orthorhombic VTi (Cmmm)
functional: MEAM (force field)
relative energy E_rel (reference: P6̄m2 structure): -246.2 meV per atom